Computed values

Au₄H₄SSe₃ (No. 8) was studied in rVV10 (remark: doubtful: the cell and its end members may not have kept one structure), where its energy of mixing ΔE_mix (reference states: AuHS and AuHSe, both in space group Aem2) equals 2.826 meV atom⁻¹.